DFT results

Al at the coincidence boundary between Ru (0001) and TiN (001) (ground-state solute site, one solute per 1.01 nm² of interface, lattice-matched at 16:11 surface cells with a 4.3° twist, TiN strained by 3.1% and -0.2%) was studied in r2SCAN (remark: an idealized interface, with no sites tried inside the TiN), where its shortest Al-Ru distance from the solute equals 2.50 Å, its shortest Al-N distance from the solute equals 2.84 Å, its shortest Al-Ti distance from the solute equals 2.86 Å, its q_Bader of the Al solute equals 1.72 e and its V_Vor(Al solute) equals 14.0 Å³.